[DFT-r2SCAN] O vacancy with added 2 F near the interface of Al2O3 on GaN(0001), 0.8 Å into the amorphous Al2O3 from interface 1, the Ga face, (0001), of GaN against Al2O3 (remark: one site in one model; shallow levels aren't counted): charge state with the lowest formation energy at every Fermi level in the GaN gap = 0.00 e
[DFT-HSE06] an N dangling bond (backed by three Ga) with added H near the interface of Al2SiO5 on GaN(0001), 1.3 Å into the GaN from interface 2, the N face, (000-1), of GaN against Al2SiO5 (remark: one site in one model; shallow levels aren't counted; a lower structure may be missing): charge state with the lowest formation energy at every Fermi level in the GaN gap = 0.00 e
[DFT-r2SCAN] unsaturated bond on a Si atom bonded to three N atoms, close to the interface of Si3N4 on the polar faces of GaN, 1.0 Å into the amorphous Si3N4 from interface 2, the N face, (000-1), of GaN against Si3N4 (remark: one site in one model; shallow levels aren't counted): charge state with the lowest formation energy at every Fermi level in the GaN gap = 1 e
[HISS] O vacancy close to the SiO2/GaN interface for the two polar orientations of GaN, 4.4 Å into the amorphous SiO2 from interface 1, the Ga face, (0001), of GaN against SiO2, at a site bonded to 2 Si (remark: one site in one model; shallow levels aren't counted; the defect moves or rebonds away from this site): charge state with the lowest formation energy at every Fermi level in the GaN gap = 2 e